Simulation summary

- tetragonal Co2HfSn (P4_2/mmc): PBEsol D_calc 11.60 g/cm^3, mean NN distance 2.666 Å, lattice parameter along the a axis 6.181 Å, unit-cell parameter c 6.220 Å; vs expt.: Co2HfSn (AlCu2Mn type, Fm-3m): density = 11.56 g/cm³ (X-ray density)
- trigonal CN4Ta3Zr2 (P3m1): r2SCAN D_calc 11.46 g/cm^3, mean NN distance 2.235 Å, lattice parameter along the a axis 3.024 Å, unit-cell parameter c 14.51 Å, mean distance between the zirconium site and the 6 closest atoms 2.333 Å